{"formula": "Ti2Hf2CN3", "sg": "R3m", "xc": "r²SCAN", "density of states within about 0.4 eV of the Fermi energy [states/eV per atom]": 0.319}
{"formula": "MnCo2Si", "sg": "P4/mmm", "case": "neutral Si vacancy, 32-atom cell", "xc": "PBEsol", "density of states within about 0.4 eV of the Fermi energy [states/eV per atom]": 0.501, "cell spin magnetic moment [μ_B]": 36.02, "largest atomic spin magnetic moment [μ_B]": 2.820}
{"formula": "ordered NbW0.5Mo0.5", "sg": "P4/mmm", "xc": "SOGGA", "density of states within about 0.4 eV of the Fermi energy [states/eV per atom]": 0.689}
{"formula": "Ni4CuIn", "sg": "F-43m", "case": "Zn substituting for Ni, 1 in 16", "xc": "vdW-DF", "remark": "not the ground state; doubtful", "density of states within about 0.4 eV of the Fermi energy [states/eV per atom]": 0.973}